Simulation summary

| compound | symmetry | system | observed | functional | remark | result |
|---|---|---|---|---|---|---|
| Sr<sub>3</sub>Au<sub>4</sub>Ga<sub>4</sub> | Immm | V<sub>Sr</sub> (q = 0) center, in the strontium-rich limit | - | r²SCAN | - | formation energy E<sub>f</sub> 3.25 eV |
| AgInSe<sub>2</sub> | R-3m | - | AgInSe2 (I-42d): formation enthalpy -241.8 kJ/mol | r2SCAN+rVV10 | - | formation energy -0.48 eV atom⁻¹ |
| Sc<sub>3</sub>ZrBN<sub>3</sub> | Pm-3m | - | - | r²SCAN | - | magnetic moment 0.00 Bohr magnetons per atom |
| Hg<sub>16</sub>ZnBe<sub>15</sub>Te<sub>32</sub> | I-4 | - | - | HSEsol | - | formation energy -0.37 eV atom⁻¹ |
| ZrSe<sub>5</sub> | Cmcm | - | - | r2SCAN+D4 | without spin-orbit coupling | calculated energy gap 0.00 eV |
| ZrNbN<sub>2</sub> (10-11) surface | P6<sub>3</sub>/mmc | - | - | r²SCAN | - | workfunction 2.92 eV |
| TiGeO<sub>4</sub> | Cmmm | - | - | r2SCAN (on a learned potential's structures, which DFT didn't relax again where its forces were small, with any size correction from that potential's own relaxations) | here with no correction for the supercell's size | V_O hopping barrier E<sub>mig</sub> for the easiest percolating pathway 1.32 eV |
| Lu<sub>7</sub>Ru<sub>2</sub>S<sub>2</sub> (0 0 1) surface | Imm2 | - | - | r²SCAN | - | γ<sub>surf</sub> 0.99 J m⁻² |
| Hf<sub>6</sub>Zr<sub>3</sub>N | Cmc2<sub>1</sub> | - | - | r2SCAN+rVV10 | - | magnetic moment 0.00 Bohr magnetons per atom |
| V<sub>3</sub>Cr<sub>3</sub>Ge<sub>2</sub> | R32 | - | - | r²SCAN | - | volume 12.6 A^3/atom |
| Cu<sub>7</sub>GaAl<sub>4</sub> | P-1 | ion: H, by: interstitial, directions: 1 | - | r2SCAN (on a learned potential's structures, which DFT didn't relax again where its forces were small, with any size correction from that potential's own relaxations) | - | migration energy E<sub>m</sub> of H_i along the easiest route 0.35 eV |
| Zr7Pd3 | P4/mmm | (001) surface | - | r²SCAN | - | workfunction 4.27 eV |
| Ru<sub>3</sub>Rh (0001) surface | P6<sub>3</sub>/mmc | - | - | RPBE | - | RPBE adsorption energy of CO -1.676 eV |
| La<sub>16</sub>TiPd<sub>15</sub>Sb<sub>32</sub> | I-42m | - | - | r2SCAN+rVV10 | - | volume 25.6 A^3/atom |
| MgHg4Se5 | I-4m2 | - | - | r2SCAN+rVV10 | 71% if the elements aren't told apart | fraction of the Wulff shape covered by the predominant {hkl} family 38 % |
| Sc<sub>6</sub>VO<sub>12</sub> (10-11) surface | R-3 | - | - | r²SCAN | - | γ<sub>surf</sub> 0.96 J m⁻² |